Simulation summary

With PBE, we obtain for a neutral Al vacancy in In3AlO6 (R3) (40-atom cell) an average nearest-neighbor outward relaxation at the defect site of 0.236 angstrom and a maximum host-atom displacement of 0.262 angstrom.
Calculations on a neutral Mg-on-Ca antisite in Ca2MgCdN2I2 (Cmm2) (32-atom cell) with PBEsol yield an average nearest-neighbor outward relaxation at the defect site of -0.147 angstrom and a maximum host-atom displacement of 0.147 angstrom.
Calculations on neutral V_Al in Ga₃AlAs₄ (R3m) (32 atoms/cell) with PBEsol yield an average nearest-neighbor outward relaxation at the defect site of -0.204 angstrom and a maximum host-atom displacement of 0.279 angstrom.
Calculations on neutral V_Ta in L12 TaIr₃ (32 atoms/cell) with r2SCAN yield an average nearest-neighbor outward relaxation at the defect site of -0.014 angstrom and a maximum host-atom displacement of 0.014 angstrom.
Calculations on neutral V_Al (site 1 of 2) in Ga₂AlAs₃ (P1) (24 atoms/cell) with PBE yield an average nearest-neighbor outward relaxation at the defect site of -0.117 angstrom and a maximum host-atom displacement of 0.158 angstrom.
With PBEsol, we obtain for neutral V_Y in Sc₂YN₃ (P3̄m1) (24 atoms/cell) an average nearest-neighbor outward relaxation at the defect site of 0.135 angstrom and a maximum host-atom displacement of 0.139 angstrom.
Calculations on neutral V_Mo in Cr3Si-type Mo₃Si (32 atoms/cell) with LDA yield an average nearest-neighbor outward relaxation at the defect site of -0.041 angstrom and a maximum host-atom displacement of 0.139 angstrom.
With PBEsol, we obtain for a neutral Mg vacancy in MgNiH2 (P4/mmm) (under +1% of biaxial strain in the (001) plane (on the ordered crystal's own axes), 32-atom cell) an average nearest-neighbor outward relaxation at the defect site of -0.092 angstrom and a maximum host-atom displacement of 0.148 angstrom.
Calculations on neutral Ga_Al in AlGaO₃ (R3c) (40 atoms/cell) with r2SCAN yield an average nearest-neighbor outward relaxation at the defect site of 0.049 angstrom and a maximum host-atom displacement of 0.060 angstrom.
With PBE, we obtain for neutral V_S in PbSnSTe (R3m) (28 atoms/cell) an average nearest-neighbor outward relaxation at the defect site of -0.044 angstrom and a maximum host-atom displacement of 0.102 angstrom.
With PBE, we obtain for a neutral Ga-on-Sb antisite (site 3 of 5) in InGa4Sb5 (Cm) (30-atom cell) an average nearest-neighbor outward relaxation at the defect site of -0.164 angstrom and a maximum host-atom displacement of 0.186 angstrom.
With PBE, we obtain for neutral V_Cu (3-fold site) in covellite CuS (P6₃/mmc) (36 atoms/cell) an average nearest-neighbor outward relaxation at the defect site of -0.044 angstrom and a maximum host-atom displacement of 0.065 angstrom.
Calculations on a neutral I vacancy in Li2HgI4 (P-42m) (28-atom cell) with PBE yield an average nearest-neighbor outward relaxation at the defect site of 0.572 angstrom and a maximum host-atom displacement of 0.753 angstrom.
With PBEsol, we obtain for neutral V_Al in KAlF₄ (P4/mbm) (24 atoms/cell) an average nearest-neighbor outward relaxation at the defect site of 0.116 angstrom and a maximum host-atom displacement of 1.331 angstrom.
Calculations on neutral V_Hf in cubic Laves phase HfZn₂ (24 atoms/cell) with r2SCAN yield an average nearest-neighbor outward relaxation at the defect site of -0.018 angstrom and a maximum host-atom displacement of 0.197 angstrom.
With PBEsol, we obtain for neutral V_S (site 3 of 6) in HgZn₇S₆Te₂ (P3m1) (48 atoms/cell) an average nearest-neighbor outward relaxation at the defect site of -0.415 angstrom and a maximum host-atom displacement of 0.608 angstrom.